BaIrGeO6 [P312], +2% biaxial strain in the (0001) plane
functional: PBEsol
near-Fermi-level density of states (DOS, window half-width ≈ 0.2 eV): 0.635 states/eV per atom
spin polarization around the Fermi energy: 33.96 %
maximum site-projected spin moment: 0.882 μ_B

CsInHgSe2 [Cmme]
functional: r2SCAN
near-Fermi-level density of states (DOS, window half-width ≈ 0.2 eV): 0.048 states/eV per atom

Pt2CuAl [P2/m]
functional: PBEsol
near-Fermi-level density of states (DOS, window half-width ≈ 0.2 eV): 0.475 states/eV per atom
⟨vF⟩: 4.866 10⁵ m/s

hexagonal Pd2BiTe [P-6m2, #187], uniaxial strain ∥ [1-100]: -1.2%
functional: BLYP
near-Fermi-level density of states (DOS, window half-width ≈ 0.2 eV): 0.499 states/eV per atom
⟨vF⟩: 5.963 10⁵ m/s

tetragonal W2B [I4/mcm, #140], pressure: 3 GPa
functional: r2SCAN
near-Fermi-level density of states (DOS, window half-width ≈ 0.2 eV): 0.531 states/eV per atom

tetragonal Ir2Si [I4/mmm, #139], same cell size and shape as Pt2Si
functional: PBEsol
near-Fermi-level density of states (DOS, window half-width ≈ 0.2 eV): 0.836 states/eV per atom
⟨vF⟩: 6.419 10⁵ m/s
modulus of rigidity (Hill average): 57.15 GPa
E_Hill: 158.0 GPa
elastic modulus C11: 312.3 GPa
elastic modulus C12: 279.4 GPa

cubic Fe3Al [Fm-3m, #225], uniaxial strain ∥ [111]: -1.2%
functional: LDA
near-Fermi-level density of states (DOS, window half-width ≈ 0.2 eV): 1.246 states/eV per atom
⟨vF⟩: 1.540 10⁵ m/s
spin polarization around the Fermi energy: 50.00 %
maximum site-projected spin moment: 2.134 μ_B
experiment: unstrained Fe3Al (D03, Fm-3m): ordered moment = 2.14 μB (for Fe, the other Fe site, not Fe1)

rhombohedral Cu5Ge [R32, #155], uniaxial strain ∥ [11-20]: +1.5%
functional: vdW-DF3-opt2
near-Fermi-level density of states (DOS, window half-width ≈ 0.2 eV): 0.279 states/eV per atom

tetragonal MnPd [P4/mmm, #123], (001) in-plane biaxial strain of +3%, no out-of-plane cell relaxation
functional: EV93
remark: not the ground state
near-Fermi-level density of states (DOS, window half-width ≈ 0.2 eV): 0.392 states/eV per atom
⟨vF⟩: 6.470 10⁵ m/s
spin polarization around the Fermi energy: -33.27 %
maximum site-projected spin moment: 4.020 μ_B
experiment: unstrained MnPd (CuAuI type, P4/mmm): ordered moment = 4.4 μB (for Mn, 298 K, neutron diffraction)

monoclinic Ti2NbSiGe5 [C2, #5], pressure: 2 GPa
functional: HSE06
near-Fermi-level density of states (DOS, window half-width ≈ 0.2 eV): 0.253 states/eV per atom

monoclinic TaPdTe4 [Cm, #8]
functional: r2SCAN
near-Fermi-level density of states (DOS, window half-width ≈ 0.2 eV): 0.538 states/eV per atom

Hf3TaBi2As2 [P3m1]
functional: r2SCAN+SOC
near-Fermi-level density of states (DOS, window half-width ≈ 0.2 eV): 0.360 states/eV per atom

tetragonal ZnSc2CSn [P4/mmm, #123]
functional: r2SCAN
near-Fermi-level density of states (DOS, window half-width ≈ 0.2 eV): 0.153 states/eV per atom

monoclinic Ba3In2Bi4 [C2/m, #12], uniaxial strain ∥ [001]: +1.5%, transverse dimensions constant
functional: r2SCAN
near-Fermi-level density of states (DOS, window half-width ≈ 0.2 eV): 0.145 states/eV per atom
strain energy Es: 0.923 meV atom⁻¹
σ (uniaxial, tension positive): 0.648 GPa

tetragonal CrPt4Zn [P4/mmm, #123]
functional: PBEsol
remark: not the ground state
near-Fermi-level density of states (DOS, window half-width ≈ 0.2 eV): 0.701 states/eV per atom
spin polarization around the Fermi energy: 8.08 %
modulus of rigidity (Hill average): 106.2 GPa
E_Hill: 280.0 GPa
elastic modulus C11: 472.8 GPa
elastic modulus C12: 125.2 GPa

monoclinic CoFe4Ni3 [C2, #5]
functional: r2SCAN
near-Fermi-level density of states (DOS, window half-width ≈ 0.2 eV): 0.680 states/eV per atom
spin polarization around the Fermi energy: -60.97 %
maximum site-projected spin moment: 3.021 μ_B

CaFeNiSi2 [I-4m2]
functional: PBEsol
remark: doubtful: the average over energy may be far from the value at the Fermi level itself, and can even change the other way
near-Fermi-level density of states (DOS, window half-width ≈ 0.2 eV): 0.485 states/eV per atom

cubic Hf3Rh [Pm-3n, #223]
functional: r2SCAN
near-Fermi-level density of states (DOS, window half-width ≈ 0.2 eV): 1.150 states/eV per atom

1T-TaS2 [P-3m1]
functional: r2SCAN+rVV10
near-Fermi-level density of states (DOS, window half-width ≈ 0.2 eV): 0.505 states/eV per atom
⟨vF⟩: 5.313 10⁵ m/s

rhombohedral Cu3S2Se [R3m, #160]
functional: HSE06
near-Fermi-level density of states (DOS, window half-width ≈ 0.2 eV): 0.591 states/eV per atom
modulus of rigidity (Hill average): 9.81 GPa
E_Hill: 28.23 GPa
elastic modulus C11: 80.51 GPa
elastic modulus C12: 70.71 GPa
elastic modulus C13: 72.58 GPa

orthorhombic SnGe2Pb2 [Imm2, #44]
functional: PBEsol
near-Fermi-level density of states (DOS, window half-width ≈ 0.2 eV): 0.194 states/eV per atom

tetragonal Fe6PtPdNi2 [P4mm, #99], (001) plane strained biaxially by -1.5%
functional: PBEsol
near-Fermi-level density of states (DOS, window half-width ≈ 0.2 eV): 0.799 states/eV per atom
spin polarization around the Fermi energy: -41.68 %
maximum site-projected spin moment: 2.810 μ_B
mean biaxial stress (tension positive): -3.216 GPa

tetragonal CuAlOSe [P4/nmm, #129], pressure: 1 GPa
functional: HSE03
near-Fermi-level density of states (DOS, window half-width ≈ 0.2 eV): 0.136 states/eV per atom

trigonal BaSm2Se3 [P-3m1, #164]
functional: PBEsol
near-Fermi-level density of states (DOS, window half-width ≈ 0.2 eV): 3.326 states/eV per atom
spin polarization around the Fermi energy: 96.12 %
maximum site-projected spin moment: 5.647 μ_B

trigonal TaNbInSi [P-3m1, #164]
functional: LDA
near-Fermi-level density of states (DOS, window half-width ≈ 0.2 eV): 0.591 states/eV per atom

hexagonal Os3Ge [P63/mmc, #194]
functional: TASK
near-Fermi-level density of states (DOS, window half-width ≈ 0.2 eV): 1.026 states/eV per atom

tetragonal Zr2IrPd3Si4 [P-4m2, #115], same cell size and shape as Zr2IrNi3Si4
functional: PBEsol
near-Fermi-level density of states (DOS, window half-width ≈ 0.2 eV): 0.348 states/eV per atom

cubic ScAgCu4 [F-43m, #216]
functional: PBEsol
near-Fermi-level density of states (DOS, window half-width ≈ 0.2 eV): 0.618 states/eV per atom
modulus of rigidity (Hill average): 49.54 GPa
E_Hill: 132.7 GPa
elastic modulus C11: 197.9 GPa
elastic modulus C12: 106.9 GPa
elastic modulus C44: 52.42 GPa

hexagonal Zr3Pd2NiAl3 [P-62m, #189]
functional: TASK
near-Fermi-level density of states (DOS, window half-width ≈ 0.2 eV): 0.320 states/eV per atom

rhombohedral Zr3Mo2C2N3 [R3m, #160], pressure: 5 GPa
functional: r2SCAN
near-Fermi-level density of states (DOS, window half-width ≈ 0.2 eV): 0.409 states/eV per atom

orthorhombic Zr2FeAu [Pmc21, #26]
functional: AM05
near-Fermi-level density of states (DOS, window half-width ≈ 0.2 eV): 0.928 states/eV per atom

cubic Pd3In [Pm-3m, #221]
functional: rSCAN
near-Fermi-level density of states (DOS, window half-width ≈ 0.2 eV): 0.752 states/eV per atom
⟨vF⟩: 3.693 10⁵ m/s